| Compound | Functional | Result |
|---|---|---|
| tetragonal CdZnTe2 (001) [zincblende (100)] covered by L12-ordered CuAu3 (100) | r²SCAN+rVV10 | shortest film–substrate distance 2.53 Å; interfacial dipole energy 0.576 eV |
| Fm-3m Al(111) on R-3 MgPSe3(0001), fit 2 | r²SCAN+rVV10 | shortest film–substrate distance 2.36 Å; interfacial dipole energy -1.25 eV |
| orthorhombic CaSnO3 (001) covered by cubic CoAl (110) | r²SCAN+rVV10 | shortest film–substrate distance 1.89 Å; interfacial dipole energy 1.43 eV |
| tetragonal InPS4 (100) covered by face-centered cubic Au (100) | r²SCAN+rVV10 | shortest film–substrate distance 2.39 Å; interfacial dipole energy -0.640 eV |
| t-ZrO2 (100) covered by cubic FeNi3 (100), fit 3 | r²SCAN+rVV10 | shortest film–substrate distance 2.02 Å; interfacial dipole energy 1.65 eV |
| rhombohedral BiAlO3 (11-20) covered by rhombohedral LaAlO3 (10-14) | r²SCAN+rVV10 | shortest film–substrate distance 1.87 Å |
| cubic In2O3 (100) covered by cubic PbTe (100) | r²SCAN+rVV10 | shortest film–substrate distance 2.15 Å |
| cubic La2O3 (110) covered by face-centered cubic Al (110) | r²SCAN+rVV10 | shortest film–substrate distance 1.80 Å; interfacial dipole energy 3.56 eV |
| chalcopyrite MgGeP2 (001) covered by fcc Ni (100) | r²SCAN+rVV10 | shortest film–substrate distance 2.13 Å |
| cubic RuSi (100) covered by delafossite PtCoO2 (0001) | r²SCAN+rVV10 | shortest film–substrate distance 2.35 Å; interfacial dipole energy 0.705 eV |
| skutterudite CoSb3 (110) covered by cubic AuZn (110) | r²SCAN+rVV10 | shortest film–substrate distance 2.34 Å |
| Pbcn Mo2C(010) on Fm-3m Na2S(111) | r²SCAN+rVV10 | shortest film–substrate distance 2.40 Å |